Computed values

Crystal & Symmetry & Case & Method & Remark & Result \\
\hline
antiparallel bilayer of CdI2-type ZnBr2 on GaSe in AbbA CbA stacking & - & stacking order: bottom → top, anions: uppercase, in-plane lattices: strained to match & rev-vdW-DF2 & not checked against measurements & E_VBM − E_vac (top side) -5.889 eV; E_CBM − E_vac (top side) -4.084 eV \\
trinickel silicide & Pm-3m & In solute, chemical potentials bounded by the elemental phases or spontaneous vacancy formation, competing compounds not considered & RPBE on r2SCAN geometries & the same calculation in r2SCAN missed its lab check; this route is in doubt & equilibrium Ea for Ni-vacancy-assisted diffusion from the ground-state site, Ni-rich 3.69 eV; equilibrium Ea for Ni-vacancy-assisted diffusion from the ground-state site, Si-rich 1.46 eV \\
fluorine-terminated m-HfO₂(-111) with a F surface density of 18.3 nm⁻² & - & reaction Hf* + 4 F* + 4 CH3OH(g) → Hf vacancy + Hf(OCH3)4(g) + 4 HF(g) at a top Hf atom (originally bonded to 6 F; already out on the surface, 6.3 Å from its lattice site), rebuilt surface geometry, in-plane cell area 1.31 nm² & ωB97M-V//r2SCAN+rVV10 & r2SCAN+rVV10 missed its lab check on which materials etch; the surface has many rebuilt forms, and lower ones may exist; the surface is metastable, as it has a lower form & ΔE_rxn per atom removed (overall reaction) 4.37 eV \\
conversion of surface-bound BH₃ to surface-bound BH₂ and one H adatom on Rh(111) with acac preadsorbed at an areal density of 1.9 nm⁻² & - & 1.57 nm² cell, acac: acetylacetonate & rev-vdW-DF2 & not checked against measurements & surface reaction energy ΔE, each adsorbate in its own cell -0.10 eV \\